Calculated properties

Formula, System, Theory, Remark, Result
shorted thin-film capacitor of wurtzite-structured ZnO(0001) with Ti-terminated TiC(111) as top and bottom electrodes, "8 cation planes thick, rock-salt TiC strained to fit the film, single domain, at the interface that the polarization points away from", r2SCAN+rVV10, not checked against measurements; the electrode is strained by up to 5.7%; an interface reacted, areal density of O(film)–Ti(electrode) contacts 11.1 per nm²; shortest contact distance between film O and electrode Ti atoms 1.95 Å; ⟨d⟩ of O(film)–Ti(electrode) contacts 1.95 Å; areal density of Zn(film)–Ti(electrode) contacts 33.3 per nm²; shortest contact distance between film Zn and electrode Ti atoms 3.26 Å; ⟨d⟩ of Zn(film)–Ti(electrode) contacts 3.27 Å
orthorhombic (Pca2_1) Hf0.5Zr0.5O2(001) ferroelectric capacitor with N-terminated TiN(111) electrodes at zero bias, "8 cation planes thick, ordered alloy, rock-salt TiN strained to fit the film, abrupt single-domain model, polarization counted from cubic fluorite, with 1/2 H added for each outermost cation at its top interface, polarized toward the top interface, at the interface that the polarization points away from", r2SCAN+rVV10, not checked against measurements; an electrode reconstructed, areal density of O(film)–Ti(electrode) contacts 8.8 per nm²; shortest contact distance between film O and electrode Ti atoms 1.94 Å; ⟨d⟩ of O(film)–Ti(electrode) contacts 2.06 Å; areal density of Hf(film)–Ti(electrode) contacts 5.0 per nm²; shortest contact distance between film Hf and electrode Ti atoms 3.10 Å; ⟨d⟩ of Hf(film)–Ti(electrode) contacts 3.50 Å
orthorhombic (Pca2_1) HfO2(001) ferroelectric capacitor with Ti-terminated TiN(111) electrodes at zero bias, "10 cation planes thick, rock-salt TiN strained to fit the film, abrupt single-domain model, polarization counted from cubic fluorite, at the interface that the polarization points toward", r2SCAN+rVV10, not checked against measurements, areal density of O(film)–Ti(electrode) contacts 12.7 per nm²; shortest contact distance between film O and electrode Ti atoms 1.98 Å; ⟨d⟩ of O(film)–Ti(electrode) contacts 2.12 Å; areal density of Hf(film)–Ti(electrode) contacts 28.0 per nm²; shortest contact distance between film Hf and electrode Ti atoms 2.84 Å; ⟨d⟩ of Hf(film)–Ti(electrode) contacts 3.30 Å